r²SCAN+rVV10 run on α-cristobalite SiO₂(101) with 4.9 Q³ silanols/nm², surface O atom (bonded to Si, and to Hf of the adsorbate; 0.3 Å below the adsorbate-free surface's top heavy atom) beside the adsorbed product of the step O-Hf(OMe)3* + H2S → O-Hf(OMe)2(SH)* + MeOH (earlier: Hf(OMe)4 monomer binds at O-H and loses OMe as MeOH), coverage 0.61 per nm² (remark: the product may have lower forms) finished: interatomic distance between bonded O and Si atoms = 1.60 Å, O(surface)-Hf(adsorbate) bond distance = 1.95 Å